{"compound": "Sc2InSe", "space_group": "R-3m", "system": "uniaxial strain ε = +1.5% along [11-20]", "method": "DFT (PBEsol)", "average DOS within approximately ±0.2 eV of the Fermi level [states/eV per atom]": 0.554, "mean Fermi speed [10⁵ m/s]": 3.808, "strain energy Es [meV/atom]": 1.048, "longitudinal stress in uniaxial tension (+) or compression (−) [GPa]": 1.015}
{"compound": "OsAl2B2", "space_group": "P4/mbm", "method": "PBEsol+SOC", "average DOS within approximately ±0.2 eV of the Fermi level [states/eV per atom]": 0.244}
{"compound": "Mn2V2Cr3Ru", "space_group": "Pmmm", "method": "DFT-LDA", "average DOS within approximately ±0.2 eV of the Fermi level [states/eV per atom]": 1.026, "spin polarization near the Fermi level [%]": 31.31, "maximum spin magnetic moment on a single atom [Bohr magnetons]": 1.717}
{"compound": "TiNb3CrN5", "space_group": "Imm2", "method": "DFT (PBEsol)", "average DOS within approximately ±0.2 eV of the Fermi level [states/eV per atom]": 0.446, "spin polarization near the Fermi level [%]": 7.45, "maximum spin magnetic moment on a single atom [Bohr magnetons]": 1.881}
{"compound": "Nb4Mo3Ni2", "space_group": "P-3m1", "system": "uniaxial strain ε = -1.5% along [1-100]", "method": "DFT-LDA", "average DOS within approximately ±0.2 eV of the Fermi level [states/eV per atom]": 1.095}
{"compound": "Rh5Fe", "space_group": "P4/mmm", "method": "DFT (r2SCAN)", "remark": "not the ground state", "average DOS within approximately ±0.2 eV of the Fermi level [states/eV per atom]": 1.158, "spin polarization near the Fermi level [%]": -1.91, "maximum spin magnetic moment on a single atom [Bohr magnetons]": 3.343}
{"compound": "MgZnSn", "space_group": "P63/mmc", "system": "on the lattice of MgZnGe", "method": "DFT (r2SCAN)", "average DOS within approximately ±0.2 eV of the Fermi level [states/eV per atom]": 0.184}
{"compound": "Na2LiNiH6", "space_group": "Fm-3m", "system": "at p = 6 GPa", "method": "DFT-LDA", "average DOS within approximately ±0.2 eV of the Fermi level [states/eV per atom]": 0.254}
{"compound": "Fe3Al", "space_group": "Fm-3m", "method": "DFT-LDA", "average DOS within approximately ±0.2 eV of the Fermi level [states/eV per atom]": 1.297, "mean Fermi speed [10⁵ m/s]": 1.535, "spin polarization near the Fermi level [%]": 46.35, "maximum spin magnetic moment on a single atom [Bohr magnetons]": 2.146, "experimental value": "ordered moment 1.46 μB (for Fe, Fe II site, average)"}
{"compound": "Ta2MoSiC4", "space_group": "P3m1", "method": "AM05", "average DOS within approximately ±0.2 eV of the Fermi level [states/eV per atom]": 0.524}
{"compound": "HfNiSi3", "space_group": "P2/m", "system": "-0.8% (100) biaxial strain", "method": "vdW-DF-cx", "average DOS within approximately ±0.2 eV of the Fermi level [states/eV per atom]": 0.181}
{"compound": "Y4SnSbS2", "space_group": "P2/m", "system": "(010)-plane biaxial strain: -2.4%, cell clamped out of plane", "method": "AM05", "average DOS within approximately ±0.2 eV of the Fermi level [states/eV per atom]": 0.336}
{"compound": "Ta3WB3", "space_group": "R3m", "system": "at p = 3 GPa", "method": "MGGAC", "average DOS within approximately ±0.2 eV of the Fermi level [states/eV per atom]": 0.370}
{"compound": "HfNbPtS6", "space_group": "P3m1", "system": "-1.5% (0001) biaxial strain", "method": "TASK", "average DOS within approximately ±0.2 eV of the Fermi level [states/eV per atom]": 0.229}
{"compound": "TaW4Mo4", "space_group": "I4/mmm", "method": "DFT (PBEsol)", "average DOS within approximately ±0.2 eV of the Fermi level [states/eV per atom]": 0.479, "isotropic shear modulus μ (Hill approximation) [GPa]": 140.6, "polycrystalline Young's modulus (Hill) [GPa]": 363.7, "elastic stiffness coefficient c11 [GPa]": 513.7, "elastic stiffness coefficient c12 [GPa]": 184.2, "elastic stiffness coefficient c13 [GPa]": 181.9}
{"compound": "Mg3Co4Ga", "space_group": "P4/mmm", "method": "rMS-RPBEl", "remark": "doubtful: it relaxed to a cell whose proportions differ from the given one's by over 8%", "average DOS within approximately ±0.2 eV of the Fermi level [states/eV per atom]": 0.460, "spin polarization near the Fermi level [%]": 0.67, "maximum spin magnetic moment on a single atom [Bohr magnetons]": 1.463}